Computed values

## bismuth iron oxide (R3̄c)
SCAN results
remark: doubtful: it includes the strain energy of another functional's geometry
formation energy: -1.34 eV per atom

## TaWS₃Te (Cm), sheet, number of layers: 2
r2SCAN+D3(BJ) results
remark: doubtful
work function: 5.81 eV

## V₄Ru₃Co (P4/mmm), point defect Mo_Ru (8-fold site), on 1 of 12 sublattice sites
vdW-DF2 results
remark: doubtful: it includes the strain energy of another functional's geometry
substitution energy: -0.19 eV

## Ta₂Mo₂SSe₇ (Pm), point defect I_Se (site 4 of 7), on 1 of 14 sublattice sites
HSE06+D3(BJ) results
substitution energy: -0.19 eV